crystal  system  functional  remark  result
2H-WSe2  Ta_W, 2H polytype, at the measured lattice, charge -1, atom: Se with 2 W at 2.53 Å and 1 Ta at 2.56 Å, 2.6 Å from the defect  HSE06 ΔSCF on r²SCAN geometries  such values missed their lab check, which had only other elements  binding-energy shift of the Se 3d photoemission peak from its position in the defect-free material -0.62 eV
Si-I  nearest-neighbor Se_Si–Sn_Si pair, charge +2, atom: Se with 3 Si at 2.48 Å and 1 Sn at 2.74 Å, part of the defect  HSE06 ΔSCF on r²SCAN geometries  such values missed their lab check, which had only other elements; one k-point can split like atoms by about 0.3 eV; less sure, as charge may have moved towards the hole  Se 3d XPS chemical shift vs. Se on the Si site (q = 0) 1.25 eV